Computed values

1. H-type lanthanum disilicate (space group P-1, no. 2): r2SCAN thermal expansion coefficient along the a axis at 300 K 8.6 10⁻⁶/K, α_b (300 K) 11.4 10⁻⁶/K, lattice thermal expansion coefficient (1/c)(dc/dT) at 300 K 9.9 10⁻⁶/K